{"compound": "4H-silicon carbide", "system": "Cr at the Si position (Cr_Si), 4H polytype, charge -1, spin 3/2, on the quasi-cubic site of Si, about Cs symmetry, nucleus: Cr with 4 C at 2.00 to 2.03 Å, part of the defect and with the most spin", "method": "DD-PBE0 on HSE06 geometries", "net spin on the atom (in its Voronoi cell) [electrons]": 2.750}